Compound & Space group & Functional & Average interband contribution to Im(ε) in the 800–2500 nm range \\
\hline
Al1 Nb2 Sb3 & P-4m2, tetragonal & r2SCAN & 17 \\
Hf2IrPd & C2/m & r2SCAN & 35 \\
HfTaSn & I4/mmm & r2SCAN & 34 \\
Al1 Mg5 & P-62m, hexagonal & r2SCAN & 73 \\
HfIrPtCu & Pmmm & r2SCAN & 17 \\
La2ZnSnBi3 & P-4m2 & r2SCAN+rVV10 & 26 \\
Nb1 V1 W1 & Imma, orthorhombic & r2SCAN & 33 \\
Ba2Cu6P3 & P-62m & r2SCAN & 6.9 \\